amorphous Si3N4 with 4.3 NH2 and 4.3 NH per nm², reaction N-H* + Ru(tmm)(CO)3 → N-Ru(CO)3(tmm·H)* (Ru(tmm)(CO)3 = tricarbonyl(trimethylenemethane)ruthenium) at a full inhibitor layer of acetic acid (bound by AcOH + NH2* → C2H3O2* + NH3; 4.3 per nm²), 1.16 nm² cell by r2SCAN+rVV10 (remark: one patch of a glass that a learned potential made; other bonds change too; the slab has a lower form) → qB(reacting N, TS) from Bader charge analysis -1.80 e, qB(reacting H, TS) from Bader charge analysis 0.38 e, qB(reacting Ru, TS) from Bader charge analysis 0.91 e, qB(reacting C, TS) from Bader charge analysis -0.32 e